DFT results

We ran r2SCAN meta-GGA on MnMg3Te4 (P-4m2) and found that its density is 3.99 g/cm³, its energy above competing phases is 8 meV/atom and its cohesive energy is 3.12 eV/atom. We ran HSE06 hybrid DFT on SmAg3Te3 (R-3) (remark: 4f levels left out) and found that its computed least direct gap is 1.77 eV and its computed band gap with spin-orbit coupling is 1.45 eV. When lead sulfocyanate (C2/c) is calculated with HSE06 hybrid DFT, the computed least direct gap is 3.52 eV and the computed band gap with spin-orbit coupling is 2.96 eV. When LaCrO3 (Pnma) is calculated with r2SCAN+U, the net magnetic moment is 0.00 μB/atom. We ran HSE06 hybrid DFT on Ta3LuO9 (P21/m) and found that its volume is 12.2 Å³/atom. When SnTi3O8 (Cmmm) is calculated with r2SCAN meta-GGA, the density is 4.99 g/cm³, the energy above competing phases is 35 meV/atom and the cohesive energy is 6.24 eV/atom. When Al2ErSi2 (P-3m1) is calculated with r2SCAN meta-GGA, the energy of the cheapest swap of two unlike atoms is 1.47 eV. We ran a learned potential (on structures that it relaxed and DFT didn't) on MgAg2O4 (I41/a) (ion: Mg, by: vacancy, directions: 1) and found that its migration barrier for Mg by vacancies along the easiest path, by a learned potential is 1.57 eV. When La4C (Pm-3m) is calculated with r2SCAN meta-GGA, the computed band gap is 0.00 eV. When the (0 1 2) AuSc2 surface (Pnma) is calculated with r2SCAN meta-GGA, the work function is 3.43 eV. We ran r2SCAN+rVV10 on Zn5Y2Si (P21/m) and found that its formation energy is -0.46 eV/atom. When Mg16B144PN15 (R3m) is calculated with HSE06 hybrid DFT, the computed band gap is 2.34 eV. We ran r2SCAN meta-GGA on the (2 1 1) ScPr2Si2 surface (P4/mbm) and found that its work function is 3.21 eV. When Bi7Pd2Ba3 (Cmmm) is calculated with r2SCAN+rVV10, the bulk modulus is 49 GPa. When the (0 1 1) Hf4O surface (Cmce) is calculated with r2SCAN+rVV10, the surface energy is 2.44 J/m2. We ran r2SCAN meta-GGA on BiAlCdTe (R3m) and found that its formation energy is -0.29 eV/atom.